DFT results

Crystal & Space group & System & Theory & Remark & Result \\
\hline
AgIn3P2Se2 & P-4m2 & - & r²SCAN & - & lowest optical phonon at the zone centre (negative if imaginary) 28.19 cm⁻¹ \\
In3Ta & I4/mmm, #139 & - & optB86b-vdW & - & volume 21 Å³ per atom \\
CaGaH5 & P21 & +3% biaxial strain in the (001) plane & PBEsol & - & lowest optical phonon at the zone centre (negative if imaginary) 57.23 cm⁻¹ \\
Ga4Se3S & P63mc & +2.4% biaxial strain in the (0001) plane & r2SCAN+D3(BJ) & - & lattice constant a 3.801 Å; lattice constant c 31.45 Å; density 4.623 g/cm³; mean distance to the nearest neighbour 2.438 Å; shortest distance from Ga to its first shell of neighbours 2.396 Å; longest distance from Ga to its first shell of neighbours 2.470 Å \\
Ga2PN & Pmc2_1, #26 & - & PBEsol & - & mean lattice thermal conductivity at 300 K 57.56 W/(m K); mean lattice thermal conductivity at 300 K with a single isotope of each element 59.47 W/(m K) \\
LaZn2S3 & P-3m1, #164 & - & r²SCAN & - & density of states within about 0.2 eV of the Fermi level 0.325 states/eV per atom \\
Zr2N2Te & P6_3/mmc, #194 & -1% (0001) biaxial strain & PET-MAD-S 1.6 (machine-learned potential) & - & energy relative to the unstrained cell 3.045 meV/atom; mean in-plane stress, positive in tension -2.963 GPa \\
Ga2Au2MgSr & P-3m1, #164 & - & PBEsol & without LO-TO splitting & highest zone-center phonon frequency 228 cm⁻¹ \\